| Crystal | System | Method | Ga effective coordination number | Average bond length of Ga [Å] | Sn effective coordination number | Average bond length of Sn [Å] | Be effective coordination number | Average bond length of Be [Å] |
|---|---|---|---|---|---|---|---|---|
| zinc blende GaN with Be on 25% of the cation sites and Sn on 25% of the cation sites | stress-free, one quasi-random Ga24Be12Sn12N48 cell | r²SCAN+rVV10 | 4.0 | 1.948 | 4.0 | 2.050 | 3.9 | 1.815 |